Compound  Symmetry  Functional  Volume [Å³ per atom]
Fe4Ir2GaSi  P-4m2  PBEsol  12.2
Ti2STe3  Pm  rev-vdW-DF2  25.0